DFT results

GGA-PBEsol predicts that rhombohedral CuAlSe2 (#166) (remark: doubtful) has a hole effective mass (harmonic mean over directions) of 0.555 m_0.
LDA gives monoclinic ordered Ga0.75Al0.25As (#6) (shear strain of +4.5% between the [001] and [100] directions) a hole effective mass (harmonic mean over directions) of 0.137 m_0, an elastic strain energy of 4.875 meV/atom and a shear stress σs of 1.562 GPa.
GGA-PBEsol gives trigonal ordered GaP0.5As0.5 (#156) a hole effective mass (harmonic mean over directions) of 0.162 m_0.
SCAN predicts that CaPbZrTiO6 (Pm) (remark: doubtful) has a hole effective mass (harmonic mean over directions) of 2.391 m_0.
vdW-DF predicts that cubic ordered Na0.75Li0.25Br (#215) (remark: doubtful) has a hole effective mass (harmonic mean over directions) of 1.820 m_0.
PBE+D3(BJ) gives rhombohedral ZnSnO3 (#161) (remark: doubtful) a hole effective mass (harmonic mean over directions) of 2.638 m_0.
GGA-PBEsol gives cubic Cs2SnCl6 (#225) (external pressure of 1 GPa) (remark: doubtful) a hole effective mass (harmonic mean over directions) of 1.430 m_0.
GGA-PBEsol gives anti-CdCl2-type Cs2O ((0001) plane strained biaxially by -0.75%) a hole effective mass (harmonic mean over directions) of 2.268 m_0, an elastic strain energy of 0.440 meV/atom and an average in-plane normal stress (+ tensile, − compressive) of -0.220 GPa.
GLLB-SC gives trigonal ScGe2SbS5 (#156) a hole effective mass (harmonic mean over directions) of 0.659 m_0.
RPBE gives CdZnSn2O6 (R3) a hole effective mass (harmonic mean over directions) of 2.625 m_0.
LDA gives monoclinic ordered SnS0.125Se0.5Te0.375 (#6) a hole effective mass (harmonic mean over directions) of 0.357 m_0.
GGA-PBE gives cubic ordered Sn0.5Ge2.5N4 (#216) (uniaxial strain ε = +0.8% along [001]) (remark: doubtful) a hole effective mass (harmonic mean over directions) of 0.958 m_0.